Computed values

We ran r2SCAN+rVV10 on Na2InAcI6 (space group #146) and found that its shortest Na–I distance is 3.15 angstrom, its shortest Ac–I distance is 3.27 angstrom and its shortest In–I distance is 3.39 angstrom.